Simulation summary

ordered Sc₀.₆Ga₀.₄N (space group C2/m, #12) (biaxially strained by -1.5% in the (001) plane) was studied in DFT (PBEsol), where its lattice parameter along the a axis equals 9.545 Å, its b equals 4.371 Å, its c equals 6.770 Å, its crystallographic density Dx equals 5.504 g/cm³, its mean NN distance equals 2.088 Å and its shortest Ga nearest-neighbour distance equals 2.038 Å.
Within PET-OMat-S (machine-learned potential), Cr2 Si1 (space group P3̄m1, #164) (remark: without LO-TO splitting) is found to have a top zone-centre optical mode of 366 cm-1.
Within PET-OMat-S (machine-learned potential), WMoO6 (space group Pmma) (Pmma order with 33% unlike pairs) is found to have a relative energy vs. the Pmma ordering with 67% heteroatomic pairs of -0.547 meV per atom.
Hf1 O8 Si1 Zr2 (space group Cm, #8) (cell parameters taken from HfZr₂TiO₈) was studied in SCAN (remark: doubtful), where its harmonic average of the effective mass of holes over crystal directions equals 7.993 m₀.